Computed values

According to optB88-vdW//rev-vdW-DF2, the reaction Ti(N(CH3)2)* → Ti* + N(CH3)2* on Al-terminated γ-TiAl(110) (remark: the same calculation in rev-vdW-DF2 missed its lab check) has a forward activation barrier from the adsorbed reactant of 1.03 eV.
According to PBEsol ΔSCF on r²SCAN+rVV10 geometries, a Si atom (in Cl3Si; bonded to 3 Cl, and to O of the surface) of the adsorbed product of the step O-H* + SiCl4 → O-SiCl3* + HCl on hydroxylated (-111) surface of monoclinic ZrO2 with 4.5 bridging OH groups per nm² (coverage 0.75 per nm²) (remark: its lab check passed, but had no case like this; the product may have lower forms) has a BE(Si 2p3/2) relative to E_vac of the surface prior to adsorption (single-line experimental calibration) of 107.78 eV.
According to RPBE + transition-state theory with a kT/h prefactor, an O vacancy near the interface of SiO2 on Si0.5Ge0.5(001) strained to Si (0.9 Å into the Si0.5Ge0.5 from interface 1, total charge 0, reaction: Si-Si + H2 → Si-H + H-Si) (remark: one path at one site in one model; the reactants have a lower arrangement; not checked against measurements) has a log10 kf (kf in s⁻¹, ZPE-corrected) at 125 °C of -5.2 and a log10 kf (kf in s⁻¹, ZPE-corrected) at 400 °C of 2.4.
At the DFT (r2SCAN) level, the complex formed by interstitial F and Sn at the Si position in alpha-quartz SiO2 (P3221, No. 154) (charge -1) (remark: such values missed their lab check) shows an initial-state O 1s ΔBE referenced to the defect-free host (1 atom, distance to defect center 2.1 Å, algebraic minimum over 2 nonequivalent sites at that distance) of -1.68 eV, an initial-state O 1s core-level binding energy shift relative to the pristine crystal for an atom 2.1 Å from the defect center (higher value of 2 inequivalent site types at that distance) of -1.49 eV, an initial-state O 1s core-level binding energy shift relative to the pristine crystal for an atom 2.3 Å from the defect center of -1.26 eV, an initial-state Si 2p core-level binding energy shift relative to the pristine crystal for an atom 2.7 Å from the defect center of -1.07 eV, an initial-state Si 2p core-level binding energy shift relative to the pristine crystal for an atom 3.0 Å from the defect center of -1.26 eV and an initial-state O 1s ΔBE referenced to the defect-free host (1 atom, distance to defect center 3.0 Å, algebraic minimum over 2 nonequivalent sites at that distance) of -1.64 eV.
According to harmonic transition-state theory on r²SCAN+rVV10//rev-vdW-DF2, the reaction Ti(NH2)Br4* → Ti(NH2)Br3* + Br* on N/Ti-terminated TiN(100) (remark: the same calculation in rev-vdW-DF2 missed its lab check on barriers) has a log10 of the forward rate coefficient in s⁻¹ at 200 °C of 7.0, a log10 of the forward rate coefficient in s⁻¹ at 300 °C of 8.0, a log10 of the forward rate coefficient in s⁻¹ at 400 °C of 8.6 and a log10 of the reverse rate constant in s⁻¹ at 300 °C, per site at unit coverages of -0.6.
At the r²SCAN+rVV10 level, the half-monolayer (2×1)-O structure on Mo(110), with O in threefold-coordinated hollows, after adsorbing Cl at an areal density of 3.6 × 10¹⁴ cm⁻² (1.12 nm² cell) (remark: a rebuilt layer, which a real surface needn't reach) shows a no. of broken back bonds (whole cell) of 4.
At the ωB97M-V//ωB97X-D3(BJ) level, the gas-phase dissociative ionization e⁻ + ZnEt(OSiH3) → ZnEt⁺ + SiH3O + 2 e⁻ (remark: not checked against measurements) shows a thermodynamic threshold (T = 0 K) of 11.58 eV.
According to B2GP-PLYP-D3(BJ)//ωB97X-D3(BJ), the gas-phase dissociation Cu(dmap) → Cu + dmap (dmap: 1-dimethylamino-2-propoxo) (remark: not checked against measurements) has a bond dissociation energy at 0 K of 3.26 eV.